Compound	Space group	Case	Functional	Remark	Result
solid Zr(CH2tBu)(C5H5)2(Me) (CH2tBu has SMILES CC(C)(C)[CH2-])	-	molecular crystal, space group Pbca, 8 formula units per primitive cell	rev-vdW-DF2	this method missed its lab check on differences between like compounds; this functional's sublimation energies depend on the pseudopotentials	energy of sublimation in the static-lattice approximation 118.4 kJ mol⁻¹; ΔH_subl at 298 K (est., static energy less 2RT) 113.5 kJ mol⁻¹; energy required to separate the crystal into isolated molecules frozen at their crystal geometry 120.0 kJ mol⁻¹; energy change upon gas-phase geometry optimization of a molecule extracted from the crystal -1.6 kJ mol⁻¹
amorphous-phase Zr2Al2O7	-	one H2 molecule, at one cell's bottleneck, in a ring of 2 Al, 3 Zr and 5 O atoms, centred 1.23 Å from the nearest atom of the undisturbed glass, closest contact H to O 1.71 Å	r2SCAN on r2SCAN+rVV10 geometries	not checked against measurements; a learned potential made the glass; bonds of the glass change; for the intact gas, which may also react with the glass; one of the path's saddles is unconfirmed, so the barrier may be too low; a lower path may be missing	permeation activation energy EP (maximum along the most favorable pathway through the glass, measured from the free gas) 2.35 eV; migration barrier from the lowest-energy site to the highest saddle point on the most favorable path through the glass 1.86 eV
clean GaSb(110)	-	reaction In(CH3)3(g) → In(CH3)2* + CH3* (dissociative adsorption; In(CH3)2 goes to the Sb atom and CH3 to the Ga atom) at two bonded surface atoms (bare Ga and bare Sb), 1.58 nm² cell	rev-vdW-DF2//r2SCAN+rVV10	not checked against measurements	E_ads of the unreacted molecule (negative = bound) -0.55 eV; ΔE_rxn from the separated reactants to the product -1.38 eV
hexagonal La2O3	P-3m1, trigonal	nitrogen dopant on an oxygen site, net spin 1 μB at charge +2 and 0 μB at charge +1	DFT-r2SCAN	one charge is never the lowest (negative U); the host also self-traps holes; from an extrapolated curve; such barriers missed their lab check, and real ones can be far lower	classical hole-capture energy barrier from the crossing of the configuration-coordinate curves, initial charge +1 0.00 eV
initially bare MgO(100), then modified (O replaced by 2 F: 2.8 per nm²)	-	recoil ejection of Mg from the surface, kick along the outward normal to the Mg atom, which has 4 Mg-F bonds to the surface and is outermost, 1.41 nm² cell at 0 K	r2SCAN molecular dynamics	not checked against measurements	critical recoil energy 15.8 eV; recoil threshold energy normalised by the frozen-atom removal energy 1.12
anatase TiO2 with 3 Ta for Ti and 1 Li for Ti in 16 formula units	-	lowest arrangement found, stress-free	DFT (LDA)	the same calculation in r2SCAN+rVV10 missed its lab check; the rutile cell can't hold a distortion that may lower it; these methods wrongly put other TiO2 phases below rutile	total energy with respect to the rutile phase -4.3 meV per formula unit
amorphous-phase SrTiO3	-	reaction Sr-O + NH3 → Sr-NH2 + H-O of one molecule with one Sr-O bond, at one 2.54 Å bond picked for a low transition state, with the attacked Sr bonded to 6 O, and the leaving O to 1 Ti and 3 Sr at angles of 98°, 109° and 133° to the bond, in the product	r2SCAN+rVV10	a learned potential made the glass; other bonds change too; the attacked bond doesn't fully break	interatomic distance from the attacked Sr center to the leaving-group O 2.70 Å; Sr(attacked)–N(molecule) distance 2.74 Å; separation of the migrating hydrogen from the molecule-derived nitrogen 1.73 Å; O···H distance (leaving atom to transferred atom) 1.01 Å
Ag substituting for Al at the Σ3 (111)[1-10] symmetric tilt grain boundary in CsCl-type NiAl	-	1.76 solute atoms per nm²	r2SCAN + Landauer transport	this method missed its lab check on pure metals' clean boundaries; may not be converged	additional specific resistance due to the solute 0.079 fΩ m²; areal resistance 0.778 fΩ m²; average electron reflection coefficient 45.7 %; Landauer conductance per unit cross-sectional area 0.5869 ×10¹⁵ S/m²